Simulation summary

When half-Heusler LiCdAs (space group No. 216) is calculated with r2SCAN meta-GGA, the shear modulus is 34 GPa and the Young's modulus is 84 GPa.
We ran r2SCAN meta-GGA on CaGeN2 (space group I-42d) and found that its shear modulus is 55 GPa and its Young's modulus is 144 GPa.
When SiO2 (P42/mnm) is measured, the shear modulus is 220 GPa (stishovite (rutile structure), 298 K, isotropic average) and the Young's modulus is 536.16 GPa (stishovite, 298 K, isotropic aggregate average from single-crystal elastic constants). When stishovite (SiO2) (space group No. 136) is calculated with r2SCAN meta-GGA, the shear modulus is 226 GPa and the Young's modulus is 546 GPa.
When ScCoSi (space group No. 62) is calculated with DFT-LDA, the shear modulus is 83 GPa and the Young's modulus is 213 GPa.